Compound & Space group & Case & Method & Remark & Result \\
\hline
Ta & Im-3m & in compression along [111], other stresses relaxed & r2SCAN & past the first instability in r2SCAN & shortest Ta-Ta distance (among the unstrained crystal's neighbours, at the highest stress) 2 Å; longest Ta-Ta distance (among the unstrained crystal's neighbours, at the highest stress) 3.28 Å \\
amorphous SiO2 surface with an OH density of 4.1 nm⁻² & - & reaction O-H* + MoCl5 → O-MoCl4* + HCl at a full inhibitor layer of 1,3-diisopropylimidazol-2-ylidene (bound by IiPr + H* → C9H17N2*; 0.7 per nm²), 1.45 nm² cell & r²SCAN+rVV10 & not checked against measurements; one patch of a glass that a learned potential made; the slab has a lower form & reaction energy (from the separated reactants to the adsorbed products) -1.38 eV; reaction energy (from the separated reactants to the separated products) -0.80 eV \\
adsorbed Ru(CH2C(CH)CH2)(CO)3 on the aluminum-terminated (100) surface of RuAl & - & - & rev-vdW-DF2 & this method missed its lab check & formation energy (against Ru(s), CH4(g), H2O(g) and H2(g)) 7.63 eV \\
Mo & Im-3m & in tension along [110], other stresses relaxed & r2SCAN & past the first instability in r2SCAN & strain energy (at 37.5% tensile strain) 1087.4 meV/atom \\
NO adlayer on Si-terminated TiSi2 (C54) (111) & - & 1.36 nm² cell & r²SCAN+rVV10//rev-vdW-DF2 & not checked against measurements; the surface itself rearranges; the program warned about an electronic state & mean adsorption energy per adsorbate (negative if bound) (13.2 per nm²) -1.95 eV \\
amorphous In-Ga-Zn-O (In:Ga:Zn = 2:1:3) & - & Zn atom (bonded to 5 O; 3.66 Å from the defect) at an O vacancy holding one H (charge -1; as H on metal; the missing O was bonded to 2 In and 2 Zn; nearest metals Zn at 1.9 Å, In at 1.9 Å, Zn at 2.3 Å, In at 2.6 Å and Zn at 3.7 Å) & HSE06 on r²SCAN geometries & such values missed their lab check; a learned potential made the glass; it may ionize in a larger cell; metals trap two of the electrons, and in HSE06 such forms are almost never as stable as charge +1 & quadrupole coupling C_Q of ⁶⁷Zn 15.0 MHz \\
otherwise H-terminated Ge(110) & - & band of the rock of CH3 bonded to Si (mixed with the wag of SiH2 bonded to C and Ge; 2 modes per cell) at the reacting site after the step SiH3CH3(g) → SiH2CH3* + H* (at two bonded surface atoms (bare Ge and bare Ge)), 1.4 nm² cell & PBEsol & the product may have lower forms & harmonic wavenumber (intensity-weighted mean) 815 cm-1 \\
non-crystalline InGaZnO4 formed by cooling at 270 kelvin per picosecond & - & O atom (bonded to 2 Ga; to 1 In and 2 Ga without the defect; 3.45 Å from the defect) at an O vacancy (charge +2; the missing O was bonded to 1 In and 2 Zn; nearest metals Zn at 2.6 Å, Zn at 2.7 Å, In at 3.1 Å, Zn at 3.5 Å and Ga at 3.6 Å) & r2SCAN & such values missed their lab check; a learned potential made the glass; includes a lasting rearrangement of the glass & quadrupole coupling C_Q of ¹⁷O 4.21 MHz; field-gradient asymmetry η 0.63 \\
Al & Fm-3m & interstitial O-O pair, 108-site supercell & r2SCAN & not checked against measurements & binding energy (of the most stable configuration found, positive if they attract) 0.322 eV \\
WC & P-6m2 & Na_W & optB86b-vdW on r²SCAN geometries & not checked against measurements; may not be converged with the cell's size & solution energy (against bulk Na and bulk W) 6.39 eV \\
zinc-blende BP & F-43m & Ru on B's site, charge +1 & r2SCAN & - & displacement of Ru from the lattice site 0.00 Å \\
gas-phase dissociation RhCp(C4H6) → RhCp + 1,3-C4H6 & - & ligand: butadiene & PBE0-D3(BJ)//ωB97X-D3(BJ) & not checked against measurements & bond dissociation energy at 0 K 3.28 eV \\
amorphous TiO2 & - & one H2 molecule, at one cell's lowest site, centred 2.33 Å from the nearest atom of the undisturbed glass, closest contact H to O 2.35 Å, at rest & r²SCAN+rVV10 & a learned potential made the glass & Bader charge of the molecule -0.01 e; bond length in the molecule 0.742 Å; largest displacement of an atom of the glass 0.11 Å; strain energy of the glass 0.05 eV \\
4H-SiC & - & nearest-neighbor O_C–As_Si pair, 4H polytype, charge +2, spin 1/2, on the hexagonal site of C and the quasi-cubic site of Si, about Cs symmetry, nucleus: As with 3 C at 1.90 Å, part of the defect and with the most spin & PBEsol on HSE06 geometries & - & quadrupole coupling eQVzz/h of ⁷⁵As -12.5 MHz; net spin on the atom (in its Voronoi cell) 0.388 electrons \\
amorphous In-Ga-Zn-O (In:Ga:Zn = 1:4:1) & - & O atom (neighbours Ga at 1.88 Å (which has 5 O), Ga at 1.89 Å (4 O), Ga at 1.90 Å (3 O); 2.93 Å from the defect) at an O vacancy (charge +1; the missing O was bonded to 1 In and 2 Ga; nearest metals Ga at 1.8 Å, Ga at 2.0 Å, In at 3.1 Å, Ga at 3.2 Å and Zn at 3.3 Å) & r2SCAN & a learned potential made the glass; this form is never the stable one in HSE06 & net s spin on the atom (in its PAW sphere) 0.007 electrons; net p spin on the atom (in its PAW sphere) 0.038 electrons \\
prereaction complex in the gas-phase formation of Hf(OSiI(OSiH3)2)I3 from HfI4 and Si(O)(OSiH3)2 & - & singlet; second reactant: a molecular model of a silanone, which is an Si=O; surface modeled: silica & ωB97M-V//ωB97X-D3(BJ) & not checked against measurements & enthalpy at 298 K relative to the separated reactants -91.6 kJ/mol \\
gaseous CHClI2 & - & name: chlorodiiodomethane & B2GP-PLYP-D3(BJ)//ωB97X-D3(BJ) & not checked against measurements & adiabatic ionization energy (the cation is rearranged) 9.09 eV; vertical electron affinity 0.59 eV; adiabatic electron affinity (the anion is in loosely held pieces) 1.46 eV \\
dissociative electron ionisation of an isolated ReF2 molecule giving neutral ReF, F⁺ and 2 outgoing electrons & - & - & PBE0-D3(BJ)//ωB97X-D3(BJ) & not checked against measurements; a ground state's spin is unsure & thermochemical threshold energy at 0 K 22.88 eV \\
one Pt atom on free-standing monolayer h-BN with a 21.8° tilt boundary of pentagons and heptagons, with N-N bonds & - & where it lands from above & r²SCAN+rVV10 & this method missed its lab check & height above the sheet's mid-plane 2.00 Å \\
GaAl7N8 & Cm & Cr on Al's site, an ordered alloy, on the 4b site with 4 N neighbours at a mean 1.89 Å, with the pure elements as reservoirs & rev-vdW-DF2 with HSE06 band edges & not checked against measurements & formation energy with Fermi level in mid gap 3.22 eV; most stable charge with Fermi level in mid gap 1 e \\
gas-phase dissociation Mo(NtBu)H2 → MoH2 + NtBu & - & - & r²SCAN-D4//ωB97X-D3(BJ) & not checked against measurements & bond dissociation energy at 0 K 4.31 eV \\
NiSi & Pnma & freestanding [010]-oriented nanowire, 0.8 nm in diameter,, 14 atoms per repeat, as Ni7Si7, 300 K, current along the wire & r2SCAN & not checked against measurements; partly reconstructed from the ideal cut; magnetic here, unlike the bulk, perhaps spuriously; functionals differ widely on its moments; its moments gain little, and may vanish with more k-points & ballistic conductance (Fermi level shifted by -0.2 eV) 3.36 G₀; ballistic conductance (Fermi level shifted by -0.1 eV) 3.50 G₀; ballistic conductance (Fermi level shifted by +0.1 eV) 4.28 G₀; ballistic conductance (Fermi level shifted by +0.2 eV) 3.96 G₀ \\
CoSi2 & Fm-3m & free-standing (110) nanofilm (thickness 0.75 nm), 4 atomic layers, with 5 H atoms/nm² adsorbed in an ordered layer on the top face & r2SCAN & not checked against measurements & adsorption energy per H atom (against ½ H2, negative if bound, without zero-point energy) -0.38 eV \\
2H-MoTe2 & P63/mmc & Al on Mo's site & r²SCAN+rVV10 & - & Bader charge of the Al atom (defect charge -1) 1.99 e; Bader charge of the Al atom (defect charge -2) 2.00 e \\